Computed values

ordered MoS0.25Se1.75 (P3m1, no. 156), neutral Se on the Mo site (site 4 of 4), 36-atom supercell by r2SCAN+D3(BJ) => average displacement of first-nearest-neighbor atoms away from the defect site 0.140 Å, max. displacement of host atoms 0.208 Å
ordered Mg0.5Cd0.25Zn0.25O (P3m1, no. 156), neutral Mg on the Cd site, 32-atom supercell by PBEsol => average displacement of first-nearest-neighbor atoms away from the defect site -0.173 Å, max. displacement of host atoms 0.224 Å
ordered In0.5Ga0.5As0.75Sb0.25 (P3m1, no. 156), neutral Ga on the As site (next to 4 In), 32-atom supercell by rev-vdW-DF2 => average displacement of first-nearest-neighbor atoms away from the defect site -0.040 Å, max. displacement of host atoms 0.086 Å
MgPb2SSe2 (P-3m1, no. 164), neutral Pb on the Mg site, 24-atom supercell by r²SCAN => average displacement of first-nearest-neighbor atoms away from the defect site 0.162 Å, max. displacement of host atoms 0.162 Å
LiRuZn2 (Fm-3m, no. 225), neutral vacant Zn site, 32-atom supercell by r²SCAN => average displacement of first-nearest-neighbor atoms away from the defect site -0.087 Å, max. displacement of host atoms 0.151 Å
ordered Sn0.5Ge0.5O2 (Cmmm, no. 65), neutral vacant O site (next to 2 Ge and 1 Sn), 24-atom supercell by PBEsol => average displacement of first-nearest-neighbor atoms away from the defect site -0.175 Å, max. displacement of host atoms 0.751 Å
ordered Hf0.8Zr0.2C (R-3m, no. 166), neutral vacant C site (site 1 of 3), 30-atom supercell by PBE => average displacement of first-nearest-neighbor atoms away from the defect site 0.104 Å, max. displacement of host atoms 0.107 Å
Li2CdSiGe2 (R3m, no. 160), neutral Ge on the Si site, 24-atom supercell by PBE => average displacement of first-nearest-neighbor atoms away from the defect site 0.087 Å, max. displacement of host atoms 0.137 Å